Calculated properties

Crystal  Symmetry  Case  Theory  Result
Al12W2NbTi  Pmmm  neutral Nb-on-W antisite (Nb(W)), periodic cell with 32 atoms  DFT (PBEsol)  density of states within about 0.4 eV of the Fermi level 0.278 states/eV per atom
Pt2Rh3Ru2  C2/m  -  DFT (PBEsol)  density of states within about 0.4 eV of the Fermi level 1.218 states/eV per atom; shear modulus (Hill average) 174.7 GPa; Young's modulus (Hill average) 440.9 GPa; Poisson's ratio (Hill average) 0.262; longitudinal speed of sound in a polycrystal 5.926 km/s; transverse speed of sound in a polycrystal 3.366 km/s
Ag4LaMg5  P4/mmm  neutral Ag vacancy (V(Ag)) (site 2 of 2), periodic cell with 40 atoms  DFT (r2SCAN)  density of states within about 0.4 eV of the Fermi level 0.439 states/eV per atom
Fe6BSiGe  P-6  -  DFT (r2SCAN)  density of states within about 0.4 eV of the Fermi level 0.419 states/eV per atom; spin polarisation near the Fermi level -60.45 %; highest zone-centre vibration of the computed cell 592.5 cm⁻¹; largest spin moment on one atom 2.512 μB; orbital moment of the most magnetic element 0.044 μB; energy of mixing from Fe6BGe2 and Fe6BSi2 in the P-62m structure -2.201 meV/atom